DFT results

Formula & Symmetry & System & Method & Remark & Result \\
\hline
4H-SiC & No. 186 & F_C–F_i complex, at the k site of C, total magnetic moment 0 μ_B for q = +2 and 1 μ_B for q = +1 & HISS & such values missed their lab check & vertical emission energy if radiative (electron capture at charge +2) 0.71 eV; vertical photoionization energy (electron release from charge +1) 1.06 eV; vertical emission energy if radiative (hole capture at charge +1) 2.63 eV; vertical photoionization energy (hole release from charge +2) 2.97 eV \\
monoclinic HfO2 & - & C_O–Sn_Hf complex, O site with Hf coordination number 3 and average bond distance 2.08 Å, supercell moment 2 μB for charge 0, 1 μB for charge -1, metastable atomic arrangement for charge -1 & DFT-HSE06 & one charge is never the lowest (negative U); the spin is unsure; the host also self-traps holes; such energies were too low in their lab check & vertical emission energy if radiative (hole capture at charge -1) 2.13 eV; vertical photoionization energy (hole release from charge 0) 4.22 eV \\
monoclinic ZrO2 & No. 14 & Se_O center, O site in a shell of 3 Zr, mean radius 2.09 Å, charge states +3 and +2 with net moments of 1 μB and 0 μB respectively & DD-r2SCAN & it has rearranged away from the named sites; one charge is never the lowest (negative U); such values missed their lab check & vertical emission energy if radiative (electron capture at charge +3) 3.23 eV; vertical photoionization energy (electron release from charge +2) 5.28 eV \\
rutile TiO2 & - & Au_Ti center, spin magnetic moments of 0 and 1 μB in charge states +1 and 0, respectively & DFT-r2SCAN & one charge is never the lowest (negative U); depends on the cell's size; the host also self-traps holes; a lower state was found; such energies were too low in their lab check & vertical emission energy if radiative (hole capture at charge 0) 0.29 eV; vertical photoionization energy (hole release from charge +1) 1.99 eV \\
theta-Al2O3 & - & Vac_O center, O site with Al coordination number 3 and average bond distance 1.83 Å, supercell moment 1 μB for charge +1, 0 μB for charge 0, metastable atomic arrangement for charge 0 & DD-r2SCAN & one charge is never the lowest (negative U); such values missed their lab check & vertical emission energy if radiative (electron capture at charge +1) 2.38 eV; vertical photoionization energy (electron release from charge 0) 5.68 eV; vertical emission energy if radiative (hole capture at charge 0) 2.97 eV; vertical photoionization energy (hole release from charge +1) 6.27 eV \\
monoclinic Ga2O3 & - & Ca_Ga–Vac_Ga complex, Ga sites with 4 O ligands, mean bond length 1.84 Å, and 4 O ligands, mean bond length 1.84 Å, net spin moment 4 μB when the charge is +2 and 3 μB when it is +1, metastable geometry at charge +1 & DFT-HSE06 & it has rearranged away from the named sites; one charge is never the lowest (negative U); the same atoms are lower as another defect; the spin is unsure; such energies were too low in their lab check & vertical emission energy if radiative (electron capture at charge +2) 2.19 eV \\
diamond cubic Si & Fd-3m & Sn on Si's site next to Te on Si's site, net spin 1 μB at charge +1 and 0 μB at charge 0 & DFT-r2SCAN & depends on the cell's size; such energies were too low in their lab check & vertical emission energy if radiative (electron capture at charge +1) 0.08 eV; vertical photoionization energy (electron release from charge 0) 0.10 eV; vertical emission energy if radiative (hole capture at charge 0) 0.68 eV; vertical photoionization energy (hole release from charge +1) 0.70 eV \\